r²SCAN run on scheelite-type ScVO4 in #88, (001) surface plane, 13.2 Å thin film finished: E_vac − E_CBM = 5.34 eV
PET-OMAD-S (machine-learned potential) run on ordered Cu7In0.5Ga0.5 in #123, neutral In on the Cu site (site 1 of 5), 32-atom cell, chemical potentials of the pure elements finished: ΔEf = 0.12 eV
PBEsol run on Mo6 Nb1 Ti1 in #38, neutral vacancy on the Mo sublattice (site 4 of 4), periodic cell with 32 atoms finished: near-Fermi-level density of states (DOS, window half-width ≈ 0.4 eV) = 0.717 states/eV per atom
optPBE-vdW run on Ag1 F5 Rh1 in #15, neutral vacancy on the F sublattice (site 1 of 3), 28-atom cell, chemical potentials of the pure elements (remark: doubtful: it includes the strain energy of another functional's geometry) finished: ΔEf = 2.93 eV
r²SCAN run on Si2CGe in Fmm2, (110) surface, 4.9 Å film finished: E_vac − E_CBM = 4.67 eV
LAK run on Mo2 Se6 W1, neutral vacancy on the Mo sublattice (site 1 of 2) in a sheet, 27-atom cell, chemical potentials of the pure elements (remark: doubtful: it includes the strain energy of another functional's geometry) finished: ΔEf = 6.08 eV
r2SCAN+rVV10 run on ordered Sn0.5Ge1.5O3 in #146 finished: calculated band gap = 3.20 eV
MACE-MPA-0 (machine-learned potential) run on O8 U3 in #189, (10-10) surface plane, 17.6 Å thin film finished: surface energy γ = 0.65 J/m^2
r2SCAN+rVV10 run on scheelite-type YVO4, Hf replacing vanadium, 1 out of 4 finished: net spin magnetic moment per cell = 1 μ_B, highest spin magnetic moment among all atomic sites = 0.204 μ_B
HSE06 run on Cl4 F1 Ti1 Tl2 in #123, neutral vacancy on the F sublattice, periodic cell with 32 atoms finished: calculated energy gap between occupied and unoccupied states = 2.188 eV, net spin magnetic moment per cell = 5 μ_B, highest spin magnetic moment among all atomic sites = 1.151 μ_B
LDA run on Ti6Ga2C in P-62m, Ta substituting for Ti (14-fold site), 1 in 18 (remark: doubtful: it includes the strain energy of another functional's geometry) finished: substitution energy E_sub = 0.33 eV
HSE06 run on As1 Au1 C2 Zr4 in #187, Mo replacing Zr (site 2 of 2), 1 out of 16 finished: near-Fermi-level density of states (DOS, window half-width ≈ 0.4 eV) = 0.403 states/eV per atom